Simulation summary

Formula  Symmetry  Case  Method  Average nearest-neighbor distance [Å]  Extent of the slab's atomic coordinates along the surface normal [Å]  Shortest nearest-neighbor distance [Å]
orthorhombic TaNbNi(110) surface  Fmmm  film thickness 8.4 Å  r²SCAN  2.527  7.298  2.417